First-principles data

Compound & Symmetry & Case & Method & Remark & Work function Φ [eV] \\
\hline
WMo$_2$Si$_6$(0 0 1) surface & C222 & 13.2 Å film & r2SCAN & - & 4.14 \\
Ti$_4$Al$_2$CN(10-10) surface & P-3m1 & 10.4 Å film & PBEsol & - & 3.81 \\
YCI & - & $\mathrm{N_{C}}$ in a sheet, 25% N & r2SCAN & doubtful & 4.19 \\
zincblende FeN(1 1 0) surface & - & 7.5 Å film & revPBE & doubtful & 4.77 \\
NbMo(1 0 0) surface & Cmmm & 4.8 Å film & PBEsol & - & 3.75 \\
AuCuSn$_2$ & - & film with its surfaces parallel to the (10-10) planes, about 7 Å thick, with Ge for the outermost Sn & PBEsol & - & 4.47 \\
NiAs2 & C2/c & (001) surface, 7.9 Å film & PBEsol & - & 4.83 \\
WRuO$_4$(0 1 0) surface & Cmmm & 10.3 Å film & vdW-DF-C09 & - & 5.30 \\
PtNiAl$_2$(1 0 0) surface & Pmn2$_1$ & 8.2 Å film & LDA & - & 4.77 \\
Ta$_3$PtS$_8$ & - & two-dimensional crystal & PBE & - & 5.10 \\
NbCrGe(10-10) surface & P-62m & 17.4 Å film & PBEsol & doubtful & 4.40 \\
GeSb$_2$Se$_2$Te$_2$ & - & $\mathrm{I_{Te}}$ (3-fold site) in a sheet, 1 in 8 & PBEsol & doubtful & 4.77 \\
Y & - & film with its surfaces parallel to the (0001) planes, about 11 Å thick, with Hf for the outermost Y & PBEsol & - & 4.00 \\
Ti$_3$Pb & - & film with its surfaces parallel to the (0001) planes, about 10 Å thick & r2SCAN & doubtful: the cells may be in different spin or electronic states, so their differences needn't come from the stated change & 4.25 \\
SrFe$_2$As$_2$(1 0 1) surface & I4/mmm & 3.8 Å film & r2SCAN & doubtful & 4.48 \\
GaAl$_2$(0 0 1) surface & I4/mmm & 17.6 Å film & LDA & - & 4.15 \\
NiCuAl$_2$(1 1 0) surface & P4/mmm & 4.1 Å film & LDA & - & 4.85 \\
Pd$_2$GeSi(0 0 1) surface & P2$_1$/m & 6.3 Å film & PBE & - & 4.33 \\
ZrWC$_2$(11-20) surface & P-6m2 & 4.6 Å film & r2SCAN & - & 3.80 \\
Au$_3$Ag(0 1 0) surface & C2/m & 5.7 Å film & PBEsol & - & 4.85 \\
CrPAs(1 0 0) surface & C2/m & 14.6 Å film & PBE & doubtful & 4.47 \\
WMoN$_2$(11-20) surface & P3m1 & 4.4 Å film & PBEsol & - & 3.71 \\
SiO2 & - & (100) film, about 8 Å thick, with Se for the outermost O & PBEsol & - & 3.48 \\
B2 IrGa(1 1 0) surface & - & 8.7 Å film & HSEsol & - & 5.36 \\